compound; symmetry; case; method; result
Ni2Co3O8; C2/m; -; DFT (r2SCAN); formation energy -1.11 eV per atom
Ga3LaCaO7; P21; -; DD-r2SCANH with spin-orbit coupling; calculated VBM–CBM gap 6.42 eV
Ga2HgTe2; R-3m; -; rev-vdW-DF2; density 6.06 g/cm3
In5CuS8; F-43m; -; the study of doping limits (r2SCAN+rVV10, against HSE06's band edges); "n-type Fermi-level limit below EC -0.57 eV; p-type doping limit above the VBM 0.52 eV"
Al16Pd7Sc6; Fm-3m; (100) surface; r2SCAN+rVV10; surface energy per unit area 1.76 J/m2
Sn7TiCd8Cu16Te32; I-42m; -; r2SCAN+rVV10; net magnetization 0.00 μB/atom
AlCdSbTe; Pmn21; -; hybrid DFT (HSE06); "calculated Eg (direct) 1.73 eV; calculated band gap including spin-orbit coupling 1.51 eV"
Sb2TeS6; C2/m; -; r2SCAN+D4; calculated VBM–CBM gap 0.00 eV
Pt4Zr3Sb4; I-42m; (102) surface; DFT (r2SCAN); surface energy per unit area 1.41 J/m2
SrZnIn3; I4mm; (110) surface; DFT (r2SCAN); surface energy per unit area 0.70 J/m2
AgInSiSe4; I-4; -; DFT (r2SCAN); "density 5.16 g/cm3; decomposition energy (negative if stable) 1 meV/atom; cohesive energy 3.40 eV per atom"
ZrNiBC; P4/nmm; -; DFT (r2SCAN); "density 6.73 g/cm3; decomposition energy (negative if stable) -14 meV/atom; cohesive energy 6.74 eV per atom; total density of states (TDOS) at EF 0.48 per eV per atom"